{"compound": "orthorhombic PtRh2V", "space_group": "Ama2", "method": "vdW-DF-cx", "remark": "doubtful: it includes the strain energy of another functional's geometry", "enthalpy of formation [eV/atom]": -0.4}
{"compound": "Ti6ZnSb2", "space_group": "P-62m", "method": "optB86b-vdW", "enthalpy of formation [eV/atom]": -0.4}
{"compound": "Sc3GaAl2N6", "space_group": "P3m1", "method": "HSE", "enthalpy of formation [eV/atom]": -1.4}
{"compound": "monoclinic SSc2Te2", "space_group": "C2/c", "method": "r²SCAN", "enthalpy of formation [eV/atom]": -1.6}
{"compound": "triclinic InOPSe2Te", "space_group": "P1", "method": "GGA-PBEsol", "enthalpy of formation [eV/atom]": -0.5}
{"compound": "tetragonal BCuHgTe4Zn", "space_group": "I-4", "method": "HSE", "enthalpy of formation [eV/atom]": -0.2}
{"compound": "trigonal AgF6LiPb", "space_group": "P312", "method": "r2SCAN+SOC", "enthalpy of formation [eV/atom]": -2.1}
{"compound": "Ca2ScTaO6", "space_group": "Fm-3m", "method": "DFT-LDA", "enthalpy of formation [eV/atom]": -3.5}
{"compound": "orthorhombic AlGaS3", "space_group": "Cmc2_1", "method": "HSE06+D3(BJ)", "enthalpy of formation [eV/atom]": -1.1}
{"compound": "Mg6S5", "space_group": "C2/m", "method": "DFT-LDA", "remark": "doubtful: it includes the strain energy of another functional's geometry", "enthalpy of formation [eV/atom]": -1.3}
{"compound": "rhombohedral Ca3O8Ta2", "space_group": "R-3m", "method": "r2SCAN+rVV10", "enthalpy of formation [eV/atom]": -3.2}
{"compound": "ZnInAlS4", "space_group": "I-4", "method": "PET-OMat-S (machine-learned potential)", "enthalpy of formation [eV/atom]": -0.8}
{"compound": "Pb2ZnSe3", "space_group": "Cc", "method": "SCAN", "remark": "doubtful: it includes the strain energy of another functional's geometry", "enthalpy of formation [eV/atom]": -0.5}
{"compound": "tetragonal BiHf2", "space_group": "I4/mmm", "method": "r2SCAN+rVV10", "remark": "doubtful: it includes the strain energy of another functional's geometry", "enthalpy of formation [eV/atom]": -0.1}
{"compound": "tetragonal CuGeNb2", "space_group": "P4/mmm", "method": "GGA-PBEsol", "enthalpy of formation [eV/atom]": -0.2}
{"compound": "LaRuSi3", "space_group": "I4mm", "method": "GGA-PBEsol", "enthalpy of formation [eV/atom]": -0.8}